Within ωB97M-V//ωB97X-D3(BJ), the gas-phase ion-pair formation e⁻ + InHMe2 → InMe2⁺ + H⁻ + e⁻ (remark: not checked against measurements) is found to have a reaction threshold energy from thermochemistry at 0 K of 8.10 eV.